## CsB₂NbO₆ (No. 166)
MACE-MPA-0 (machine-learned potential) results
remark: without LO-TO splitting
top zone-centre optical mode: 1165 1/cm